Calculated properties

Formula; System; Method; Remark; Kinetic energy of the scattered Ar [eV]; E_out/E_in for reflected Ar [%]; Polar exit angle θ_f of scattered Ar, measured from the normal [°]; Angle between the incident and final velocities of the scattered Ar [°]
structurally rearranged model of a-Si3N4 with F and NH species; one impact of a neutral 25 eV Ar atom, incident along the normal, aimed at a point 0.1 Å from the highest Si atom, on a line that passes 0.69 Å from F 0.6 Å above the top and 0.10 Å from Si 0.8 Å below the top, slab at 0 K; r2SCAN molecular dynamics; "not checked against measurements; one trajectory, not a mean; a learned potential made the glass"; 2.84; 11.4; 53; 127